First-principles data

[r2SCAN meta-GGA] ordered Si₀.₃₇₅Ge₀.₆₂₅ in Amm2: density = 4.055 g/cm³, mean distance to the nearest neighbour = 2.400 Å, lattice constant a = 3.939 Å, lattice constant b = 9.619 Å, lattice constant c = 9.671 Å, mean distance from Si to its 4 nearest neighbours = 2.411 Å
[DFT (PBEsol)] RuPt₅Ag₄Cu₄ in P1: density = 14.53 g/cm³, mean distance to the nearest neighbour = 2.648 Å, lattice constant a = 4.718 Å, lattice constant b = 5.486 Å, lattice constant c = 8.613 Å, mean distance from Pt to its 12 nearest neighbours = 2.718 Å
[r2SCAN meta-GGA] Zr₂Zn₃Al₂Sn in F222: density = 6.564 g/cm³, mean distance to the nearest neighbour = 2.859 Å, lattice constant a = 8.233 Å, lattice constant b = 8.270 Å, lattice constant c = 16.39 Å, mean distance from Al to its 12 nearest neighbours = 2.905 Å
[DFT (PBEsol)] Sc2TaNbO8 in I-4: density = 6.334 g/cm³, mean distance to the nearest neighbour = 1.937 Å, lattice constant a = 4.981 Å, lattice constant c = 10.39 Å, mean distance from Nb to its 4 nearest neighbours = 1.887 Å, mean distance from Ta to its 4 nearest neighbours = 1.902 Å